DFT results

Task: estimate the r2SCAN+D3(BJ) result for CsKPb2Br6 [Amm2].
Answer: CBM effective mass 0.61 mₑ

Task: estimate the mBEEF result for InAlS2 [C2] (remark: doubtful).
Answer: CBM effective mass 0.48 mₑ

Task: estimate the LDA result for MgLi2SiSTe3 [Cm].
Answer: CBM effective mass 0.35 mₑ

Task: estimate the HSE12 result for HfZrTi6Pd8In4Sb4 [C2] (remark: doubtful).
Answer: CBM effective mass 0.83 mₑ

Task: estimate the r2SCAN result for Sr5Sb4O15 [P-3m1] (remark: doubtful: the gap is so narrow that the bands may be inverted).
Answer: CBM effective mass 0.25 mₑ

Q: What does rVV10 give for a two-dimensional crystal of CdMn2Br6 [P-31m] (2 ML)?
A: The CBM effective mass is 1.60 mₑ.

Task: estimate the LDA result for CaMnOS [Cmc21] (remark: not the ground state; doubtful).
Answer: CBM effective mass 1.79 mₑ

Q: What does rVV10 give for ZrGeSeTe3 [Cmc21]?
A: The CBM effective mass is 0.40 mₑ.